Formula; Space group; expt.; Functional; Formation enthalpy [eV per atom]
Cr2Se3; P-1; Cr2Se3 (phase not stated): formation enthalpy = -268 kJ/mol (derived from transport rate data, chemical transport rates); r2SCAN; -0.83